First-principles data

tetragonal Sr₂CaTa₃O₉ (P4/mmm, No. 123), neutral missing Ta atom (v_Ta) (site 1 of 2), 30-site supercell, all Δμ = 0 relative to the elemental phases by MACE-MPA-0 (machine-learned potential) => defect formation energy 0.6 eV
Ti8C5 (R-3m), neutral C vacancy (site 1 of 3), 26-atom cell, Ti-rich by PBE => defect formation energy 0.8 eV